First-principles data

formula, symmetry, system, method, remark, result
single Cl atom bound to the Ni/Si-terminated NiSi(111) slab already bearing 5.2 I adatoms per nm², -, A = 1.16 nm², r²SCAN+rVV10//rev-vdW-DF2, "the same calculation in rev-vdW-DF2 missed its lab check on clean surfaces; the layer rearranges into a higher form than its reference, and a lower one may exist", adsorption energy ΔE_ads (exothermic negative) -3.12 eV; adsorption energy difference from the bare surface (positive if weaker) 0.86 eV
amorphous Ga-Zn-O with Ga:Zn = 2:1, -, "O atom (bonded to 2 Ga and 1 Zn; 3.02 Å from the defect) at interstitial H (charge -1; as H on metal; nearest metals Zn at 1.7 Å, Ga at 1.7 Å, Ga at 2.8 Å, Ga at 3.0 Å and Ga at 3.4 Å)", HSE06 on r²SCAN geometries, such values missed their lab check; a learned potential made the glass; usually not the lowest form at this charge, ¹⁷O QCC (C_Q) 5.14 MHz
wurtzite ZnO, -, "V_O–Mg_Zn center, μ_tot(q = +1) = 1 μB, μ_tot(q = 0) = 0 μB", HSE06 hybrid DFT, "one charge is never the lowest (negative U); the pair isn't bound at some charges; from an extrapolated curve; such barriers missed their lab check, and real ones can be far lower", classical barrier for hole capture at charge state 0 (configuration-coordinate diagram) 0.05 eV
Bi, R-3m, "cleavage along the (11-20) plane, A7 phase, cleavage across the 2.27 Å interlayer gap", RPBE on rescaled r²SCAN geometries, not checked against measurements; may depend on the slab's thickness, relaxed work of separation W_sep in the 1×1 surface cell (both surfaces combined) 0.692 J/m²
P21/c Hf0.5Zr0.5O2 with 6.25% of the cations replaced by Ba and 12.5% by Nb, -, "zero stress, one Hf13Zr13Nb4Ba2O64 special quasirandom structure (SQS)", DFT (PBEsol), -, average low-frequency dielectric constant at constant strain 23.0; lowest eigenvalue of the clamped static dielectric tensor 18.1; intermediate principal static dielectric constant at constant strain 25.1; largest principal static relative permittivity ε^S 25.8
single GeTe sheet adopting the SnS crystal structure, -, "PE phase, fully optimized cell", r²SCAN+rVV10, "not checked against measurements; the gap closes, so it's sensitive to the k-mesh", energy relative to the polar phase 61.91 meV per 4-atom cell
zinc-blende GaP, -, "O_P–N_P center, charge 0, spin 1/2, about Cs symmetry, nucleus: Ga with 1 N at 2.05 Å and 2 P at 2.43 Å, with the most spin", HSE06 hybrid DFT, the isotropic part lacks core polarization, "⁶⁹Ga isotropic hyperfine coupling 2344 MHz; b(⁶⁹Ga) (axial hf term, A∥ = a + 2b) 77.0 MHz"
B1 MgO, -, "N_O–Li_Mg center, charge +3, Cs symmetry, atom: the defect's N, with 2 O, 1 Li and 3 Mg as neighbours", r2SCAN meta-GGA, -, on-site IFC along the stiffest principal axis (rest of the lattice fixed) 34.6 eV/Å²; on-site force constant along the intermediate principal axis (all other atoms fixed) 22.5 eV/Å²; minimum principal value of the onsite force-constant tensor Φii (all other atoms clamped) 11.9 eV/Å²
CO2 dissociation to CO + O on Mo(321) with 9.0 preadsorbed CO per nm², -, A = 1.11 nm², harmonic transition-state theory on RPBE//rev-vdW-DF2, "the layer has a lower arrangement that the search missed; the barrier may be far too high, as the path may not begin at the reactant's lowest pose; the layer rearranges into a higher form than its reference, and a lower one may exist; the search may have missed a lower arrangement of the layer; any barrier to entering the layer is left out", "log₁₀ of the reaction probability per gas-surface collision at 300 °C, without blocking by the layer -6.8"
amorphous In-Ga-O with In:Ga = 1:5, -, "Ga atom (bonded to 4 O; 3.87 Å from the defect) at an O vacancy holding one H (charge -1; as H on metal; the missing O was bonded to 3 Ga; nearest metals Ga at 1.7 Å, Ga at 1.8 Å, Ga at 2.2 Å, In at 3.2 Å and Ga at 3.4 Å)", HSE06 on r²SCAN geometries, "such values missed their lab check; a learned potential made the glass; metals trap two of the electrons, and in HSE06 such forms are almost never as stable as charge +1", NQCC C_Q for Ga-71 21.3 MHz
gas-phase ligand-exchange reaction SiH2I2 + SnCl4 → SiHClI2 + SnHCl3, -, -, transition-state theory with Eckart tunneling on ωB97M-V//ωB97X-D3(BJ), not checked against measurements, log10 of the reaction efficiency k/k_coll at 100 °C in the high-pressure limit -23.6; log10 of the reaction efficiency k/k_coll at 200 °C in the high-pressure limit -19.9; log10 of the reaction efficiency k/k_coll at 300 °C in the high-pressure limit -17.5; log10 of the reaction efficiency k/k_coll at 400 °C in the high-pressure limit -15.8
β-Si3N4(0001) with 6.0 NH2 and 6.0 NH per nm², -, "band of the C-C stretch of CH2 bonded to C and Si (mixed with the rock of CH3 bonded to C; C-C stretch of CH3 bonded to C; the lower in wavenumber of 2 such; one mode per cell) at the reacting site after the step N-H* + Si(nPr)Cl3 → N-Si(nPr)Cl2* + HCl, 1.5 nm² cell", rev-vdW-DF2, not checked against measurements; the product may have lower forms, per-cell infrared absorption intensity for light polarized normal to the surface 0.3 km/mol
"aqueous cleavage of the Si-O bond of Si-OH at a corner of the cube Si8O12, whose other corners bear H (a cluster model of SiO2) by HF", -, "explicit solvation by 3 further H2O, 1 mol dm⁻³ etchant, by an associative mechanism", PBE0-D3(BJ)/SMD//B3LYP-D4, "this method missed its lab check; in ωB97M-V/SMD it lies below a neighboring minimum, so is no barrier from that side", Gibbs free energy change from the isolated reactants to transition state 3 (silicon–oxygen bond scission) at 25 °C 51.7 kJ/mol
Ti5Si3, P63/mcm, "bound Br–vacancy pair, with the vacancy on the Si site,, Br coordinated by 9 Ti and 2 Si", r²SCAN+rVV10 on rescaled r²SCAN geometries, not checked against measurements, "ZPE-uncorrected E_bind(Br_i–vacancy) with attraction taken as positive 2.06 eV; trapping energy of interstitial bromine at the vacancy (positive if trapping is favourable, including r2SCAN zero-point energy) 2.07 eV"
transition state of the gas-phase reaction Mo(cyclo[CH2CHCHCHCHCHCH])(CO)2 + Si(OH)3(Si(OH)3) → Mo(cyclo[CH2CHCHCHCHCHCH])(Si(OH)3)2(CO)2, -, "singlet path; second reactant: a molecular model of an oxygen vacancy, which is an Si-Si bond; surface modeled: silica", ωB97X-D3(BJ), "another of the model's groups binds in the highest saddle, which may lie too low", imaginary frequency ν‡ (absolute value) 158 cm-1; length of the additional Mo-O bond between the two reactants 2.57 Å; Mayer bond order of the additional Mo–O bond between the two reactants 0.20; sum of Hirshfeld charges on the atoms of the first reactant 0.06 e
gas-phase dissociative electron attachment e⁻ + MgCl(NEtMe) → MgCl + NEtMe⁻, -, -, ωB97M-V//ωB97X-D3(BJ), not checked against measurements, "Eth (thermochemical, 0 K) 2.39 eV"